Formula; Case; Functional; Remark; Result
unsupported (112) nanosheet comprising 8 cationic layers of t-HfO2 (P42/nmc); 3 adsorbed HF per face per 36 Å² surface unit cell, indices based on a 3.6 × 3.6 × 5.2 Å unit cell; PBEsol on r²SCAN+rVV10 geometries; "not checked against measurements; the bare film is only metastable; it may have no barrier to the lower form; only metastable"; reaction energy per HF taken up by the bare film (negative if exothermic) -2.013 eV
free-standing (101) slab of polar orthorhombic (Pca21) ZrO2 with 8 cation layers; polar axis ∥ c, double-sided NH3 adsorption at 1 per 37 Å² per face; r²SCAN+rVV10; "not checked against measurements; includes the effect of the field from its faces' net charge; the bare film is only metastable; it may have no barrier to the lower form; only metastable"; reaction energy per NH3 taken up by the bare film (negative if exothermic) -1.576 eV
unsupported (110) nanosheet comprising 6 cationic layers of t-Hf0.5Zr0.5O2 (P42/nmc); top and bottom each with 2 extra O as peroxide per 26 Å² cell, alternating atomic layers of Hf and Zr, (hkl) in the 3.6 × 3.6 × 5.2 Å setting; r²SCAN+rVV10; "not checked against measurements; the bare film is only metastable; it may have no barrier to the lower form; only metastable"; "peroxide formation energy per added O, referenced to the clean slab and O2 (negative = exothermic) -0.174 eV; Δ(E_vac − E_VBM) relative to the bare film (bulk VBM, mean of the two faces) 0.31 eV"